Compound & System & Functional & Remark & Minimum Ti–Ti separation across the vacancy [Å] \\
\hline
N vacancy in a stack of monoclinic HfO2(010) between TiN(001) electrodes with 7.5 more O per nm² & 4.4 Å into the electrode, measured from interface 1, bonded to 6×Ti, 9.4×10¹³/cm² & r²SCAN & one site in one model & 3.01 \\